First-principles data

According to r2SCAN+rVV10, PSF₃ (trifluorophosphine sulfide) [P2₁/c] has a nearest-neighbour bond length d(P–F) of 1.54 Å and a nearest-neighbour bond length d(P–S) of 1.87 Å.
According to r²SCAN, AgY₂KS₄ [Cmcm] has a nearest-neighbour bond length d(Ag–S) of 2.48 Å, a nearest-neighbour bond length d(Y–S) of 2.74 Å and a nearest-neighbour bond length d(K–S) of 3.07 Å.
According to r²SCAN, Ca2CeF8 [C2/m] has a nearest-neighbour bond length d(Ce–F) of 2.17 Å and a nearest-neighbour bond length d(Ca–F) of 2.21 Å.
According to r2SCAN+U+rVV10, MnHgBr₅ [P-1] has a nearest-neighbour bond length d(Mn–Br) of 2.47 Å and a nearest-neighbour bond length d(Hg–Br) of 2.65 Å.
At the r²SCAN level, MgGeB₂O₆ [C2/c] shows a nearest-neighbour bond length d(B–O) of 1.44 Å, a nearest-neighbour bond length d(Ge–O) of 1.79 Å and a nearest-neighbour bond length d(Mg–O) of 1.98 Å.
According to r²SCAN, Al₂Cu₂Pd₂TiZr [P-4m2] has a nearest-neighbour bond length d(Cu–Al) of 2.63 Å, a nearest-neighbour bond length d(Ti–Cu) of 2.63 Å, a nearest-neighbour bond length d(Pd–Al) of 2.64 Å, a nearest-neighbour bond length d(Ti–Pd) of 2.64 Å and a nearest-neighbour bond length d(Zr–Pd) of 2.75 Å.
According to r²SCAN, Sr2Ca3Rh2 [C2/m] has a nearest-neighbour bond length d(Ca–Rh) of 2.90 Å and a nearest-neighbour bond length d(Sr–Rh) of 3.07 Å.
According to r²SCAN, NdTa₇O₁₉ (neodymium heptatantalate) [P-6c2] has a nearest-neighbour bond length d(Ta–O) of 1.91 Å and a nearest-neighbour bond length d(Nd–O) of 2.44 Å.
According to r²SCAN, Zn₂RbCs₃Ge₂ [Pm] has a nearest-neighbour bond length d(Zn–Ge) of 2.39 Å, a nearest-neighbour bond length d(Rb–Zn) of 3.73 Å and a nearest-neighbour bond length d(Cs–Zn) of 3.77 Å.
According to r²SCAN, MnMoNb₆ [I4/mmm] has a nearest-neighbour bond length d(Nb–Mn) of 2.78 Å, a nearest-neighbour bond length d(Nb–Mo) of 2.78 Å and a shortest Nb–Nb bond length of 2.82 Å.
According to r²SCAN, NbZr₂Ge₂ [P4/mbm] has a shortest Ge–Ge bond length of 2.56 Å, a nearest-neighbour bond length d(Zr–Ge) of 2.71 Å and a nearest-neighbour bond length d(Nb–Ge) of 2.74 Å.
According to r²SCAN, HoAu3Al7 [R-3c] has a nearest-neighbour bond length d(Au–Al) of 2.57 Å and a nearest-neighbour bond length d(Ho–Au) of 3.22 Å.
According to r2SCAN+rVV10, Ag5InCl12 [P-1] has a nearest-neighbour bond length d(Ag–Cl) of 2.47 Å and a nearest-neighbour bond length d(In–Cl) of 2.49 Å.
At the r²SCAN level, Ni₂ZrY [P2₁/m] shows a nearest-neighbour bond length d(Zr–Ni) of 2.57 Å, a shortest Ni–Ni bond length of 2.62 Å and a nearest-neighbour bond length d(Y–Ni) of 2.80 Å.
At the r²SCAN level, Al₅Pd₃Sr₂ [Ibam] shows a nearest-neighbour bond length d(Pd–Al) of 2.53 Å and a nearest-neighbour bond length d(Sr–Al) of 3.24 Å.
At the r2SCAN+rVV10 level, C12H13ClO4 [P-1] shows a nearest-neighbour bond length d(C–H) of 1.08 Å, a nearest-neighbour bond length d(C–O) of 1.23 Å, a shortest C–C bond length of 1.33 Å and a nearest-neighbour bond length d(C–Cl) of 1.76 Å.
At the r2SCAN+rVV10 level, SnCs₃Te₃ [C2/c] shows a nearest-neighbour bond length d(Sn–Te) of 2.74 Å and a nearest-neighbour bond length d(Cs–Te) of 3.73 Å.
According to r2SCAN+U, AmCuRa₂O₆ [I4/mmm] has a nearest-neighbour bond length d(Am–O) of 1.97 Å, a nearest-neighbour bond length d(Cu–O) of 1.98 Å and a nearest-neighbour bond length d(Ra–O) of 2.92 Å.
According to r²SCAN, Cr4AlGeC2 [P-6m2] has a nearest-neighbour bond length d(Cr–C) of 1.99 Å, a nearest-neighbour bond length d(Cr–Ge) of 2.58 Å and a nearest-neighbour bond length d(Cr–Al) of 2.68 Å.
At the r²SCAN level, AuCuSc [I4mm] shows a nearest-neighbour bond length d(Cu–Au) of 2.80 Å and a nearest-neighbour bond length d(Sc–Cu) of 2.81 Å.
At the r²SCAN level, Ga₃Mo₂Zr₄C₃ [C2/c] shows a nearest-neighbour bond length d(Mo–C) of 2.11 Å, a nearest-neighbour bond length d(Zr–C) of 2.29 Å and a shortest Ga–Ga bond length of 2.67 Å.
At the r²SCAN level, Pd₃ZrSc₂ [P4/mmm] shows a nearest-neighbour bond length d(Sc–Pd) of 2.80 Å and a nearest-neighbour bond length d(Zr–Pd) of 2.95 Å.
At the r2SCAN+rVV10 level, C₁₂H₈N₄O₁₄Pr₂ [C2/c] shows a nearest-neighbour bond length d(O–H) of 0.98 Å, a nearest-neighbour bond length d(N–H) of 1.03 Å, a nearest-neighbour bond length d(C–H) of 1.08 Å, a nearest-neighbour bond length d(C–O) of 1.25 Å, a nearest-neighbour bond length d(C–N) of 1.32 Å and a nearest-neighbour bond length d(Pr–O) of 2.40 Å.
At the r²SCAN level, Sn₂Rh₃Y [P6mm] shows a nearest-neighbour bond length d(Rh–Sn) of 2.66 Å and a nearest-neighbour bond length d(Y–Rh) of 2.96 Å.
According to r2SCAN+rVV10, C₄₆H₂₆Cl₆ [P-1] has a nearest-neighbour bond length d(C–H) of 1.08 Å, a shortest C–C bond length of 1.39 Å and a nearest-neighbour bond length d(C–Cl) of 1.77 Å.
According to r2SCAN+rVV10, K3IBr6 [P21/c] has a nearest-neighbour bond length d(I–Br) of 2.71 Å and a nearest-neighbour bond length d(K–Br) of 3.14 Å.
According to r²SCAN, Ga₅AgSc₃ [P-62m] has a shortest Ga–Ga bond length of 2.54 Å, a nearest-neighbour bond length d(Ag–Ga) of 2.67 Å and a nearest-neighbour bond length d(Sc–Ag) of 2.86 Å.
At the r²SCAN level, Ca2Pd6Sb3 [P-62m] shows a nearest-neighbour bond length d(Pd–Sb) of 2.59 Å and a nearest-neighbour bond length d(Ca–Pd) of 3.16 Å.
At the r²SCAN level, Ce4Co2Sn5 [C2/m] shows a nearest-neighbour bond length d(Co–Sn) of 2.61 Å, a nearest-neighbour bond length d(Ce–Co) of 3.14 Å and a nearest-neighbour bond length d(Ce–Sn) of 3.23 Å.
At the r²SCAN level, Nb₂Ge [P4/nmm] shows a nearest-neighbour bond length d(Nb–Ge) of 2.66 Å and a shortest Nb–Nb bond length of 2.66 Å.
According to r²SCAN, Y2Ir3PtAl4 [P-4m2] has a nearest-neighbour bond length d(Ir–Al) of 2.46 Å, a nearest-neighbour bond length d(Pt–Al) of 2.46 Å and a nearest-neighbour bond length d(Y–Ir) of 3.18 Å.
At the r²SCAN level, PdNi₉Fe₂ [P4/mmm] shows a nearest-neighbour bond length d(Fe–Ni) of 2.45 Å, a shortest Ni–Ni bond length of 2.47 Å and a nearest-neighbour bond length d(Ni–Pd) of 2.51 Å.